When the (11-1) surface of GdAg12Cd11ZnGa11Te36 [Cm] is calculated with r2SCAN+rVV10, the surface energy is 0.46 J/m2.
We ran r2SCAN+rVV10 on a (101)-oriented Al2MgSe4 surface [I-4] (remark: may be polar) and found that its surface energy is 0.68 J/m2.
We ran r2SCAN meta-GGA on Bi8Al2CrSi9O36 [Pm] and found that its energy above competing phases is 47 meV/atom and its cohesive energy is 5.44 eV/atom.
We ran GGA-PBEsol on Ge2ScTc4 [Pnnm] and found that its volume is 15.5 Å³/atom.
When Gd2S3-type O3Sc2 [Pnma] is calculated with HSE06 hybrid DFT, the theoretical band gap is 3.97 eV. In experiments on O3Sc2 (bixbyite, Ia-3), the band gap is 6.3 eV.
When KNd12Co12Si12 [Cmmm] is calculated with r2SCAN+rVV10, the energy of formation is -0.60 eV/atom.
We ran r2SCAN meta-GGA on Fe6CoPd3 [C2/m] and found that its volume is 12.9 Å³/atom.
When GaLi4S8SbZn2 [C2] is calculated with G0W0 from r2SCAN, the theoretical band gap by G0W0 is 3.06 eV.
We ran r2SCAN meta-GGA on HgO3Zr [Pnma] and found that its electronic permittivity by r2SCAN is 5.92.
We ran r2SCAN meta-GGA on the (111) surface of ScZrOs2 [Fm-3m] and found that its surface energy is 2.75 J/m2.
We ran r2SCAN meta-GGA on a (01-11)-oriented Dy2O2Se surface [P-3m1] and found that its surface energy is 0.73 J/m2.
We ran r2SCAN meta-GGA on a (111)-oriented HfNi12Zn3 surface [Im-3m] and found that its adsorption energy of whole N2 in r2SCAN is -0.87 eV.